compound, space group, case, method, shortest O–O distance [Å]
Na10Pd5S9O, P1, middle one of the dopant pairs, hybrid DFT (HSE06), 3.236